## (110)-oriented NiCuAl2 surface (P4/mmm), 10.2 Å slab
DFT (PBE) results
remark: doubtful: it includes the strain energy of another functional's geometry
surface energy σ: 1.23 J m-2

## (101)-oriented RhPb2 surface (I4/mcm), 6.6 Å slab
DFT (PBE) results
remark: doubtful: it includes the strain energy of another functional's geometry
surface energy σ: 0.57 J m-2

## (010)-oriented MnWSi2 surface (Amm2), 9.0 Å slab
DFT (PBE) results
remark: doubtful: it includes the strain energy of another functional's geometry
surface energy σ: 2.61 J m-2

## (11-20)-oriented Mg2HgZn2Te5 surface (R3m), 9.0 Å slab
revPBE+D3(BJ) results
remark: doubtful: it includes the strain energy of another functional's geometry
surface energy σ: 0.45 J m-2

## Pt2Mo-type VNi2 (Immm), (110) surface, 4.1 Å film
DFT (PBEsol) results
surface energy σ: 2.44 J m-2

## (110)-oriented rock-salt TiN surface, 5.9 Å slab
revPBE results
surface energy σ: 2.66 J m-2

## (10-10)-oriented Cd3In surface (R-3m), 3.9 Å slab
DFT (PBEsol) results
surface energy σ: 0.70 J m-2

## (010)-oriented orthorhombic MgSiN2 surface (Pna21), 12.9 Å slab
PET-OMat-S+D3(BJ) (machine-learned potential) results
surface energy σ: 2.44 J m-2

## (11-20)-oriented Hg3Zn2Se2Te3 surface (R3m), 8.9 Å slab
DFT (PBE) results
surface energy σ: 0.09 J m-2

## (100)-oriented MnFeNi surface (I4mm), 6.1 Å slab
DFT (PBEsol) results
remark: doubtful
surface energy σ: 3.04 J m-2

## (010)-oriented Sr2ZnWO6 surface (P21/c), 11.4 Å slab
PET-OMAD-S (machine-learned potential) results
surface energy σ: 1.21 J m-2

## (010)-oriented TiCoNi2Al2 surface (Amm2), 6.1 Å slab
DFT (PBEsol) results
remark: doubtful: the cell's symmetry or starting geometry may have kept it from a lower structure
surface energy σ: 2.03 J m-2

## (001)-oriented Li4NF surface (I41/a), 4.9 Å slab
DFT (PBE) results
remark: doubtful: it includes the strain energy of another functional's geometry
surface energy σ: 0.67 J m-2

## CdHgTe2 (P3m1), (11-20) surface, 11.5 Å film
SevenNet-l3i5 (machine-learned potential) results
surface energy σ: 0.10 J m-2

## (100)-oriented PdSeS surface (Pca21), 8.8 Å slab
WC results
remark: doubtful: it includes the strain energy of another functional's geometry
surface energy σ: 0.46 J m-2

## (001)-oriented CuNi3Sn2 surface (Immm), 12.8 Å slab
DFT (PBEsol) results
remark: doubtful: it includes the strain energy of another functional's geometry
surface energy σ: 1.18 J m-2

## (11-20)-oriented ZrTaNb2N4 surface (P3m1), 4.5 Å slab
r2SCAN+D3(BJ)-ATM results
remark: doubtful: it includes the strain energy of another functional's geometry
surface energy σ: 2.90 J m-2

## (100)-oriented β-tin-type InSb surface, 14.5 Å slab
MACE-MPA-0 (machine-learned potential) results
surface energy σ: 0.28 J m-2

## (010)-oriented FeNiB2 surface (Pmn21), 20.8 Å slab
r2SCAN meta-GGA results
remark: doubtful
surface energy σ: 2.64 J m-2

## CoNi4Al5 (P4/mmm), (110) surface, 4.0 Å film
MEAM (force field) results
surface energy σ: 1.50 J m-2

## (001)-oriented RhSi surface (P21/c), 5.1 Å slab
RPBE results
remark: doubtful: it includes the strain energy of another functional's geometry
surface energy σ: 1.26 J m-2

## (100)-oriented ZrO2 surface (P42/nmc), 5.4 Å slab
vdW-DF results
surface energy σ: 1.74 J m-2
experiment: ZrO2 (tetragonal, P42/nmc): mean surface energy 0.9 J/m² (powder, nanostructure, surface enthalpy, nanocrystalline, area from XRD crystallite size, oxide melt solution calorimetry)

## (010)-oriented ZrGa2-type TiAl2 surface, 18.2 Å slab
WC results
remark: doubtful: it includes the strain energy of another functional's geometry
surface energy σ: 1.73 J m-2

## CoCu (R-3m), (11-20) surface, 6.2 Å film
MEAM (force field) results
surface energy σ: 1.70 J m-2